Ge2Si3Sn (No. 156)
functional: PET-OMat-S (machine-learned potential)
volume: 23.9 A^3/atom

AlN3Zr2 (001) (No. 139), slab thickness = 6.7 Å
functional: revPBE
remark: doubtful: it includes the strain energy of another functional's geometry
surface energy γ: 1.68 J m⁻²

Ba2O6SnTi (No. 225)
functional: DFT (LDA)
mixing enthalpy with respect to R3m BaTiO3 and R3m BaSnO3: -9.024 meV atom⁻¹

Ga2SeTe (No. 160), nanosheet, layer number N = 1
functional: PBEsol+D3
remark: doubtful
E_vac − E_CBM: 3.78 eV

AlInN2 (110) (No. 122), slab thickness = 10.0 Å
functional: PET-MAD-S 1.6 (machine-learned potential)
surface energy γ: 1.94 J m⁻²

PtSnTe4, (110)-oriented film, slab thickness ca. 11 Å, Miller indices {100} in the underlying cubic lattice, Hf substitution at the outermost Pt positions
functional: DFT-r2SCAN
E_vac − E_CBM: 4.66 eV

titanium dioxide(B), (100) surface, slab thickness = 11.6 Å
functional: DFT-PBEsol
ionisation energy: 6.09 eV
expt.: TiO2 (anatase, I41/amd): ionisation energy = 7.3 eV (valence band maximum relative to vacuum)

AlGaO3 (0001) (No. 148), slab thickness = 4.5 Å
functional: DFT-PBE
surface energy γ: 0.98 J m⁻²

InN5Sc2Y2 (010) (No. 71), slab thickness = 4.7 Å
functional: PET-MAD-S 1.6 (machine-learned potential)
surface energy γ: 1.10 J m⁻²

Ga4SSeTe2, nanosheet
functional: DFT-PBEsol
remark: doubtful
ionisation energy: 5.55 eV

CN2Nb3 (001) (No. 71), slab thickness = 4.7 Å
functional: DFT-PBEsol
avg. NN distance r_NN: 2.133 Å
distance between the top and bottom atomic planes of the slab: 3.044 Å
minimum interatomic distance: 2.091 Å

rutile germanium dioxide (100), slab thickness = 8.9 Å
functional: HSE06@PBE
E_vac − E_CBM: 5.87 eV

BCo4Y (No. 191)
functional: SevenNet-l3i5 (machine-learned potential)
E_form: -0.33 eV/atom

CuHf2Si4Zn (No. 115)
functional: DFT-PBEsol
cell parameter a: 3.667 Å
lattice parameter c: 8.924 Å

sudburyite (palladium antimonide) (No. 194), (10-10) surface, slab thickness = 10.5 Å
functional: revPBE
DOS near E_F (about ±0.2 eV): 0.628 states/eV per atom

CdHgSSe (No. 160)
functional: Stillinger-Weber (force field)
volume: 26.4 A^3/atom